DFT results

| Compound | System | Functional | Remark | Co-adsorption energy of both molecules before reaction (negative if bound) [eV] |
|---|---|---|---|---|
| a-Si3N4 with coverages of 4.3 nm⁻² for F and 4.3 nm⁻² for NH | etch step (*N)2(*NH)SiF + HF(g) + NH3(g) → (*N)(*NH)SiF2 + *NH + NH3(g) (HF breaking the Si-N back bond (to *N), with NH3 as the proton's relay), Si site with initial bond lengths Si-F 1.59 Å and Si-N 1.69, 1.80, 1.84 Å, breaking the 1.84 Å bond, 1.16 nm² cell | HSE06-D3(BJ)//r²SCAN+rVV10 | not checked against measurements; one patch of a glass that a learned potential made; one site of one small amorphous model; the surface is metastable, as it has a lower form | -1.38 |